Simulation summary

LaSc<sub>3</sub>Al<sub>8</sub> [P3m1] / hybrid DFT (HSE06) / density of states within about 0.4 eV of the Fermi energy 0.454 states/eV per atom